Hf2ZrCrN4 (hafnium zirconium chromium nitride) (Pmmm) | DFT (LDA) (remark: doubtful: it includes the strain energy of another functional's geometry) | E_form -2.0 eV per atom
Cd6SSe2Te3 (Cm), neutral V_{Se} center (site 2 of 2), 36-atom supercell, referenced to the pure elements | DFT-PBEsol | energy of formation 2.5 eV
Ta-Ni-Al compound Ta2NiAl3 (P6_3/mmc), (10-10) surface plane, 13.2 Å thick layer | TASK | calculated band gap 0.0 eV
Zr3In2Al (P4/mmm) | DFT-PBEsol | stiffness matrix element C33 151.4 GPa | stiffness matrix element C44 87.36 GPa | Poisson's ratio (Hill) 0.291 | speed of sound (longitudinal, polycrystalline) 4.937 km/s | aggregate shear-wave velocity VS 2.681 km/s | Debye temperature from elastic constants 325.7 K